DFT results

GeTi3O8 in P312, -4.5% uniaxial strain along [0001] / DFT-PBEsol (remark: doubtful) / directionally averaged hole effective mass (harmonic mean): 2.631 m0